We ran PBEsol on monoclinic RbAlBr4 (P21/c) and found that its mean distance between the aluminum site and the 4 closest atoms is 2.470 Å.
We ran PBE on orthorhombic AsBiO4 (Cmcm) and found that its computed energy band gap is 1.92 eV.
We ran rev-vdW-DF2 on rhombohedral GeSnBr2I2 (R3m) (+2.4% strain along [1-100], no Poisson relaxation) (remark: doubtful) and found that its directional harmonic mean hole mass ⟨1/m_h*⟩⁻¹ is 1.639 mₑ.
We ran HSE06@PBE on Mo4S3Se5 (P3m1) and found that its computed energy band gap is 1.07 eV.
We ran PBEsol on tetragonal PbSiGe2 (P-4m2) (+2.4% uniaxial deformation along [100]) (remark: doubtful) and found that its density of states N(E) averaged over approximately E_F ± 0.2 eV is 0.100 states/eV per atom.
When orthorhombic TiCoPtAl (Pmmm) (-0.8% (001) biaxial strain) is calculated with PBEsol, the net magnetic moment μ is 0.22 Bohr magnetons per atom.
When monoclinic Cd5S4Se (C2/m) is calculated with PBE, the calculated density is 5.972 g/cm³, the nearest-neighbor distance averaged over all atoms is 2.718 Å, the a-axis length is 13.02 Å, the b-axis lattice constant is 3.923 Å, the cell length c is 9.623 Å and the angle β between the conventional lattice vectors a and c is 119.5 degrees.
We ran LDA on MgSiAs2 (Pna21) and found that its directional harmonic mean hole mass ⟨1/m_h*⟩⁻¹ is 0.288 mₑ.
We ran PBEsol on hexagonal KLiSe2 (P63/mmc) and found that its ΔE_f is -0.78 eV per atom.
When orthorhombic IrAl3 (Pmm2) is calculated with PBEsol (remark: doubtful), the density of states N(E) averaged over approximately E_F ± 0.2 eV is 0.242 states/eV per atom.
When Al8Te3Se3S2 (P3m1) is calculated with vdW-DF-cx, the electron effective mass is 0.54 mₑ.
When hexagonal CaHgAs (P63/mmc) is calculated with PBEsol, the ΔE_f is -0.57 eV per atom.
We ran CHGNet 0.3.0 (machine-learned potential) on HgAg3 (Pm-3m) and found that its lowest Γ-point phonon frequency excluding acoustic modes (imaginary reported as negative) is 37.48 1/cm.
We ran r2SCAN on monoclinic Cd4S3Se (C2/m) (-1.5% biaxial strain parallel to (001), zero out-of-plane strain) and found that its nearest-neighbor distance averaged over all atoms is 2.699 Å, its minimum first-shell distance around Se is 2.777 Å and its maximum distance from Se to its first-shell neighbors is 2.793 Å.
When orthorhombic CsPbI2Br (Pmmm) (relaxed from P21/m) is calculated with r2SCAN (remark: doubtful: it includes the strain energy of another functional's geometry), the ΔE_f is -1.37 eV per atom.
When Ge3Si5 (Pmm2) is calculated with PET-OMat-S (machine-learned potential) (remark: without LO-TO splitting), the highest optical phonon frequency at Γ is 479 1/cm.